zinc-blende gallium(III) arsenide, V$_\text{As}$-Be$_\text{Ga}$, charge -1, spin 1/2, about Cs symmetry, nucleus: Ga with 3 As at 2.49 Å, with the most spin by HSE (remark: this charge is never the stable one; the isotropic part lacks core polarization) -> smallest-magnitude principal value of the ⁶⁹Ga hyperfine tensor 2128 MHz, middle principal value of A(⁶⁹Ga) by magnitude 2129 MHz, principal value of A(⁶⁹Ga) with the greatest magnitude 2337 MHz
wurtzite gallium(III) nitride in P6$_3$mc, No. 186, Si$_\text{Ga}$-Li$_\text{Ga}$, charge 0, spin 1/2, about Cs symmetry, nucleus: Ga with 4 N at 1.93 to 1.96 Å, 1.94 Å from the atom with the most spin, mean of 2 alike by HSE (remark: the isotropic part lacks core polarization) -> smallest-magnitude principal value of the ⁶⁹Ga hyperfine tensor -93.5 MHz, middle principal value of A(⁶⁹Ga) by magnitude -94.5 MHz, principal value of A(⁶⁹Ga) with the greatest magnitude -95.0 MHz